DFT results

DFT (r2SCAN) run on RuAl3 (P42/mnm) finished: Ru 4d orbital occupancy per atom = 7.7, DOS-weighted average of E − E_VBM over occupied Ru 4d states = -2.85 eV, Al 3p orbital occupancy per atom = 1.9, DOS-weighted average of E − E_VBM over occupied Al 3p states = -3.50 eV
DFT (r2SCAN) run on TiRh5As (P4/mmm) finished: average volume per atom = 15 Å^3/atom
DFT (r2SCAN) run on YMg (P4/nmm) finished: mean Y spin moment together with the spin it induces in its surroundings = 0.28 μB
DFT (r2SCAN) run on La2Ru2Al2C (C2/m) finished: E_f = -0.5 eV per atom
r²SCAN+U run on CoScO3 perovskite finished: average volume per atom = 9 Å^3/atom
DFT (r2SCAN) run on ordered Mg0.5Zn2.5Zr2 (P4/mmm) finished: small-sphere absorption in water over the 400–700 nm range = 14 μm²/μm³, small-sphere absorption in water over the 700–1350 nm range = 4.3 μm²/μm³
DFT (r2SCAN) run on YTiS3 (Pnma) finished: average volume per atom = 20 Å^3/atom
DFT (r2SCAN) run on Sr2Zn3In4Sn (P-4m2) finished: calculated energy gap including spin-orbit interaction = 0.00 eV